ordered GeSe0.5Te0.5, 2D slab
functional: rev-vdW-DF2
remark: doubtful
electron band mass: 0.35 m_e

C9H9NO2 (#2), +2.4% (001) biaxial strain
functional: r2SCAN+D3(BJ)
remark: doubtful
electron band mass: 1.55 m_e

Sr3Al3Ge2TaO14 (#150), at the lattice parameters of Sr3Ga3Ge2TaO14
functional: r2SCAN-L
electron band mass: 0.47 m_e

AlKSe2 (#122)
functional: vdW-DF3-opt1
electron band mass: 0.25 m_e

Li4BaAs2 (#166), at the lattice parameters of BaLi4Sb2
functional: r2SCAN
electron band mass: 0.46 m_e

CaTiPb2O6 (P4mm), -0.75% biaxial strain in the (001) plane
functional: r2SCAN
electron band mass: 0.40 m_e

CsRbAgBi (Amm2)
functional: PBEsol
electron band mass: 0.18 m_e

Lu3AlO6 (Cmc21), +2.4% biaxial strain in the (100) plane
functional: PBEsol
electron band mass: 0.35 m_e

Y4GaInN6 (C2/m)
functional: MS2
electron band mass: 0.38 m_e

GaAuSTe (#9)
functional: AM05
electron band mass: 0.28 m_e

CO2-III (Cmce)
functional: mTASK
electron band mass: 2.08 m_e

Cd4SrBaO6 (#12)
functional: PBEsol
electron band mass: 0.22 m_e

Ba2Si3O8 (#4), (001) biaxial strain, ε∥ = +1.5%, ε⊥ = 0
functional: TASK
electron band mass: 0.51 m_e

ilmenite-type TiZnO3 (#148)
functional: PBEsol
remark: doubtful
electron band mass: 3.25 m_e

LuCa3NP2 (#71)
functional: r2SCAN+rVV10
electron band mass: 0.25 m_e

MgCaPH (#166), (0001) biaxial strain, ε∥ = +2%, ε⊥ = 0
functional: HLE17
electron band mass: 0.58 m_e

Ag3FrS2 (#164)
functional: r2SCAN
remark: doubtful
electron band mass: 0.49 m_e

PtHf3S8 (#164)
functional: N12-SX
electron band mass: 0.60 m_e

MgCaRb2Sb2 (#107)
functional: r2SCAN
electron band mass: 0.20 m_e

CH3Cl3Sn (Pnma)
functional: GLLB-SC
electron band mass: 0.87 m_e

nitronium nitrate (N2O5) (P63/mmc)
functional: PBEsol+D3(BJ)
electron band mass: 7.28 m_e

C26H18Se2 (P-1), at 1 GPa
functional: rVV10
remark: doubtful
electron band mass: 5.92 m_e

Al2Mg2Se5 (#164), at p = 2 GPa
functional: HSE06+D3
remark: doubtful
electron band mass: 0.20 m_e

TlY2CsTe4 (#187), +1.2% (0001) biaxial strain
functional: r2SCAN
electron band mass: 0.57 m_e

Al2Se3 (#33)
functional: PBEsol
remark: doubtful
electron band mass: 0.13 m_e

Zn4BeMgSe6 (#156)
functional: r2SCAN
electron band mass: 0.16 m_e

CH3Br (#14)
functional: rVV10
electron band mass: 1.39 m_e

ScTiTaO6 (P-31c)
functional: HLE17
remark: doubtful
electron band mass: 2.55 m_e

C2Cl2FNS (#19), +1.2% (001) biaxial strain
functional: HSEsol
electron band mass: 2.87 m_e

ordered AlP0.875As0.125 (#42), at the lattice parameters of Ga8P7As
functional: PBEsol
electron band mass: 0.31 m_e

Zn6PbS7 (#160)
functional: PBEsol
electron band mass: 0.99 m_e

SrHOF (#186)
functional: r2SCAN
electron band mass: 0.50 m_e